Computed values

- Sr2SiF8 [C2/m]: HSE06+BSE exciton binding energy (lowest direct state) 1.377 eV, lowest bright exciton energy 7.483 eV, real part of the complex refractive index at 589 nm with excitonic effects 1.468
- cerium titanium germanide CeTiGe [P4/nmm], (100) slab, 6.0 Å thick layer: GGA-PBEsol average nearest-neighbor distance 2.751 Å, z$_{max}$ − z$_{min}$ of the slab's atomic positions 4.008 Å, minimum nearest-neighbour distance 2.618 Å
- intermetallic BaPt$_2$Al$_2$ [Cmme], $\mathrm{Zn_{Al}}$ center (4-fold site), 1/12 substitution: r²SCAN energy of substitution 0.53 eV
- beta-Cr2N [P-31m], (10-10) surface, 8.2 Å film: r²SCAN average nearest-neighbor distance 1.873 Å, z$_{max}$ − z$_{min}$ of the slab's atomic positions 7.045 Å, minimum nearest-neighbour distance 1.814 Å
- intermetallic Cu$_{17}$In$_2$ [R-3m], $\mathrm{Ni_{Cu}}$ center (14-fold site), 1/34 substitution: r²SCAN+rVV10 N(E) within ~0.4 eV of E$_F$ 0.347 states/eV per atom
- PbCd$_2$SeTe$_2$ (010) surface [Cm], 6.8 Å thick layer: HSE12s calculated band gap E$_g$ 1.81 eV
- La4Cu2O [I4/mmm]: HSE N(E) within ~0.4 eV of E$_F$ 0.684 states/eV per atom
- ScTi2Ru3 [P4/mmm]: GGA-PBEsol N(E) within ~0.4 eV of E$_F$ 0.433 states/eV per atom
- RbBrF$_2$ [P6$_3$/mmc]: HSE calculated maximum gap around the Fermi energy 4.596 eV, calculated HOMO-LUMO gap 4.596 eV
- MoPt2-type WPt$_2$, $\mathrm{Pb_{W}}$ center, 1/9 substitution: r²SCAN N(E) within ~0.4 eV of E$_F$ 0.497 states/eV per atom
- intermetallic Ta$_4$Al$_3$ [P6/mmm]: r²SCAN+D3(BJ)+SOC N(E) within ~0.4 eV of E$_F$ 0.690 states/eV per atom
- tetragonal Al3Cu3NbTa [P4mm, #99]: AM05 N(E) within ~0.4 eV of E$_F$ 0.556 states/eV per atom